* tungsten(IV) sulfide, Mo$_{\mathrm{W}}$ in a sheet, 1 in 12: LDA electron affinity χ 4.22 eV
* (10$\bar{1}$0)-oriented wurtzite indium monophosphide surface, 7.3 Å film: HSE06@PBE electron affinity χ 3.83 eV; vs expt.: InP (zincblende, F-43m): electron affinity 4.35 eV (300 K)
* (110)-oriented cubic boron nitride surface, 6.4 Å film: r²SCAN electron affinity χ 3.99 eV; vs expt.: BN (cubic, F-43m): electron affinity -0.3 eV
* (100)-oriented BaTeS$_{2}$ surface [P$\bar{4}$2$_{1}$m], 10.8 Å film: HSE06@PBE electron affinity χ 3.79 eV
* (11$\bar{2}$0)-oriented Al$_{3}$NPAs surface [P3m1], 3.7 Å film: WC electron affinity χ 3.74 eV
* rutile SnO2 [P42/mnm], (100) surface, 11.9 Å film: GGA-PBEsol electron affinity χ 6.53 eV; vs expt.: SnO2 (P42/mnm): electron affinity 5 eV
* ε-gallium monoselenide, isolated sheet, 2 layers: PBE+D3 electron affinity χ 4.04 eV; vs expt.: GaSe (phase not stated): electron affinity 3.35 eV
* AgNO2 [Imm2], sheet, 1 layer: rev-vdW-DF2 electron affinity χ 5.44 eV
* (110)-oriented zincblende Sn$_{0.5}$Ge$_{0.5}$ surface, 8.8 Å film, hydrogen-capped: GGA-PBE electron affinity χ 3.97 eV
* (11$\bar{2}$0)-oriented ordered PbS$_{0.6}$Se$_{0.4}$ surface [R$\bar{3}$m], 8.5 Å film: r²SCAN electron affinity χ 3.24 eV
* (11$\bar{2}$0)-oriented ordered Mg$_{0.5}$Zn$_{0.5}$Se surface [P3m1], 8.3 Å film: HSE06+D4 electron affinity χ 3.35 eV
* (11$\bar{2}$0)-oriented MgHgZnTe$_{3}$ surface [P3m1], 9.0 Å film: GGA-PBE electron affinity χ 3.67 eV
* vanadium(V) oxide arsenate [P$\bar{1}$], isolated sheet, 1 layer: LDA+U electron affinity χ 7.00 eV
* (010)-oriented ordered Sn$_{0.5}$Si$_{0.5}$O$_{2}$ surface [P2$_{1}$/c], 6.8 Å film: GGA-PBEsol electron affinity χ 5.83 eV
* In2O3 [Pbcn], (100) surface, 12.0 Å film: GGA-PBEsol electron affinity χ 4.95 eV; vs expt.: In2O3 (Ia-3): electron affinity 4.45 eV
* Mg$_{2}$SiSe$_{6}$S [R3], isolated sheet, 1 layer: PBE+D3(BJ) (remark: doubtful) electron affinity χ 4.88 eV